Calculated properties

- C (Fd-3m, no. 227), beryllium–vacancy pair, charge -3, spin 1/2, about Cs symmetry, nucleus: Be with 3 C at 1.78 to 1.82 Å, part of the defect, 2.2 Å from the atom with the most spin: hybrid DFT (HSE06) isotropic part of the beryllium-9 hyperfine coupling tensor 7.27 MHz, ⁹Be anisotropic hyperfine parameter b (A∥ = a + 2b) 0.54 MHz, CQ(⁹Be) 0.39 MHz, quadrupolar asymmetry parameter ηQ 0.13, atomic spin population (Voronoi partitioning) -0.005 electrons, spin-up minus spin-down s occupation in the atom's PAW sphere -0.005 electrons